DFT results

La3Ir2Cu2Si4 in Immm
functional: r²SCAN
density of states at the Fermi level with spin-orbit coupling: 0.55 per eV per atom
SOC-corrected cohesive energy: 5.49 eV/atom

CuMnAm2O6 in P21/c
functional: r2SCAN+U
density of states at the Fermi level with spin-orbit coupling: 0.55 per eV per atom

CoTeI in Pmmn
functional: r2SCAN+rVV10
density of states at the Fermi level with spin-orbit coupling: 0.27 per eV per atom

Li2PaNpS4 in P2/m
functional: r²SCAN
density of states at the Fermi level with spin-orbit coupling: 0.37 per eV per atom

Pd2Cu2Au in C2/m
functional: r²SCAN
density of states at the Fermi level with spin-orbit coupling: 0.31 per eV per atom

PtAg2Au4 in C2/m
functional: r²SCAN
density of states at the Fermi level with spin-orbit coupling: 0.32 per eV per atom

Ti10FeSb5 in I422
functional: r²SCAN
density of states at the Fermi level with spin-orbit coupling: 0.74 per eV per atom

BaPd2PtIn4 in R-3m
functional: r²SCAN
density of states at the Fermi level with spin-orbit coupling: 0.36 per eV per atom

SrAu4Al8Si in P4mm
functional: r²SCAN
density of states at the Fermi level with spin-orbit coupling: 0.26 per eV per atom

Y4PdTeSe2 in P2/m
functional: r2SCAN+rVV10
density of states at the Fermi level with spin-orbit coupling: 0.56 per eV per atom

V9Ga2Sn in Pmmm
functional: r²SCAN
density of states at the Fermi level with spin-orbit coupling: 0.87 per eV per atom

Sr2Au2Sn3 in Cmcm
functional: r²SCAN
density of states at the Fermi level with spin-orbit coupling: 0.34 per eV per atom

SrPd3Bi2 in C2/m
functional: r²SCAN
density of states at the Fermi level with spin-orbit coupling: 0.45 per eV per atom

CaLaAgSn in F-43m
functional: r²SCAN
density of states at the Fermi level with spin-orbit coupling: 0.31 per eV per atom

Yb5Ru19P12 in P-62m
functional: r²SCAN
density of states at the Fermi level with spin-orbit coupling: 1.28 per eV per atom

WMo3Te6Se2 in P3m1
functional: r2SCAN+rVV10
density of states at the Fermi level with spin-orbit coupling: 0.014 per eV per atom